| Crystal | Symmetry | System | Functional | Remark | Result |
|---|---|---|---|---|---|
| Au4In3Sn2Sb | No. 156 | - | SevenNet-l3i5 (machine-learned potential) | - | lowest optical-branch frequency at the BZ center (negative for an imaginary mode) 13.17 1/cm |
| U2Ni3Al | No. 194 | - | r2SCAN | doubtful | lowest optical-branch frequency at the BZ center (negative for an imaginary mode) 46.97 1/cm |
| Tl2RbAsF6 | No. 225 | - | PET-MAD-S 1.6 (machine-learned potential) | - | lowest optical-branch frequency at the BZ center (negative for an imaginary mode) -131.1 1/cm |
| Au2CoSn | No. 225 | - | optPBE-vdW | not the ground state | lowest optical-branch frequency at the BZ center (negative for an imaginary mode) 77.42 1/cm |
| SrCd2As2 | P-3m1 | - | LDA | - | lowest optical-branch frequency at the BZ center (negative for an imaginary mode) 62.71 1/cm |
| UCaO4 | No. 166 | - | PBEsol | - | lowest optical-branch frequency at the BZ center (negative for an imaginary mode) 157.6 1/cm; relative permittivity ε_r (electronic contribution, averaged over directions) 6.232; orientationally averaged refractive index in the long-wavelength limit 2.497; extraordinary minus ordinary refractive index -0.333 |
| Ca3FeN3 | No. 63 | - | PET-OMat-S (machine-learned potential) | - | lowest optical-branch frequency at the BZ center (negative for an imaginary mode) 96.96 1/cm |
| Cr5Ga2C3 | No. 166 | - | PET-OMat-S (machine-learned potential) | - | lowest optical-branch frequency at the BZ center (negative for an imaginary mode) 81.99 1/cm |
| Hg4STe3 | No. 156 | - | GAM | - | lowest optical-branch frequency at the BZ center (negative for an imaginary mode) 14.56 1/cm |
| BaAl2TiO6 | P4/mmm | - | SevenNet-0 (machine-learned potential) | - | lowest optical-branch frequency at the BZ center (negative for an imaginary mode) -380.7 1/cm |
| Sr2Ti2Sb2OF2 | I4/mmm | +2.25% biaxial strain in the (001) plane, other dimensions held | PET-OMat-S (machine-learned potential) | - | lowest optical-branch frequency at the BZ center (negative for an imaginary mode) 61.50 1/cm |
| MoWSi2C4 | No. 156 | - | PET-OMAD-S (machine-learned potential) | - | lowest optical-branch frequency at the BZ center (negative for an imaginary mode) 98.89 1/cm |